Simulation summary

4H-SiC (P63mc), interstitial H next to interstitial O, net spin 1 μB at charge 0 and 0 μB at charge -1, in a metastable form at charge -1 by HSE06 + one-dimensional multiphonon theory (remark: one charge is never the lowest (negative U); one charge would lose its carrier to a band; such values missed their lab check badly, and real capture can be far faster) => electron capture cross section by direct multiphonon emission at room temperature for the defect in charge state 0 5.8e-17 cm², electron capture cross section by direct multiphonon emission at 150 K for the defect in charge state 0 1.3e-18 cm², electron capture cross section by direct multiphonon emission at 450 K for the defect in charge state 0 2.5e-16 cm², direct multiphonon electron capture coefficient at room temperature for the defect in charge state 0 1.1e-09 cm³/s, activation energy of the electron capture cross-section near 300 K, charge state 0 0.11 eV
bare Ir(111) surface, band of the umbrella of CH3 bonded to Al and Ir (one mode per cell) at the reacting site before the step Cl* + AlMe2* → AlMe2Cl (earlier: AlMe2Cl monomer dissociates at its bond to Cl), 1.0 nm² cell by rev-vdW-DF2 (remark: such values missed their lab check in r2SCAN+rVV10) => ω_harm 1204 cm^-1
a regular O atom near the interface of SiO2 on 4H-SiC(1-100), 2.0 Å into the amorphous SiO2 from interface 1, total charge +1, reaction: among the atoms of H in a bond of the channel, a step that breaks C-H and forms O-H by HISS + transition-state theory with a kT/h prefactor (remark: one path at one site in one model; a more direct path may be much lower; not checked against measurements) => common logarithm of the forward rate coefficient in s⁻¹, with zero-point correction, at 125 °C -8.8, common logarithm of the forward rate coefficient in s⁻¹, with zero-point correction, at 400 °C 0.3
amorphous In-Ga oxide (In:Ga = 1:2), In atom (bonded to 5 O at 2.09 to 2.20 Å), defect-free, quenched sample 7 by LAK on r²SCAN geometries (remark: such values missed their lab check, which had only other elements; a learned potential made the glass) => ¹¹⁵In quadrupole coupling C_Q (eQV_zz/h) -54 MHz